Calculated properties

crystal & system & method & separation between the carbon atom and each of its 4 nearest arsenic atoms [Å] & harmonic carbon–arsenic stretch constant for the 4 closest arsenic atoms [eV/Å²] \\
\hline
cubic GaAs & C-on-Ga substitution, net charge +1 e & DFT (PBEsol) & 2.11 & 4.1 \\